Simulation summary

At the r²SCAN level, BiInTe in Pnma shows a formation energy of -0.33 eV/atom.

According to r²SCAN, B2 ZnLu in Pm-3m has a formation energy of -0.38 eV/atom.

At the OFR2 level, inverse Heusler GaCoFe2 shows a formation energy of -0.15 eV/atom.

At the r²SCANh level, AgHoS2 in P43212 shows a formation energy of -1.60 eV/atom.

According to r²SCAN, TaTiGaO6 in P42nm has a formation energy of -2.88 eV/atom.

According to r²SCAN+rVV10, chalcopyrite GaCuSe2 has a formation energy of -0.56 eV/atom. Measurements on GaCuSe2 (I-42d) find a formation enthalpy of -316.6 kJ/mol.

At the r²SCAN+rVV10 level, Dy2TeSe2 in Immm shows a formation energy of -2.00 eV/atom.

According to HSE, PbSnB2O6 in R-3 has a formation energy of -2.02 eV/atom.

At the r²SCAN level, Lu4Sr3O9 in R32 shows a formation energy of -3.48 eV/atom.

At the GGA-PBEsol level, BiRhCa in Pnma shows a formation energy of -0.58 eV/atom.

According to r²SCAN+rVV10, SnBi2Te4 in R-3m has a formation energy of -0.28 eV/atom. In experiments on it, the formation enthalpy is -170.5 kJ/mol (298 K, EMF).

According to r²SCAN, CaGeN in P-3m1 has a formation energy of -0.76 eV/atom.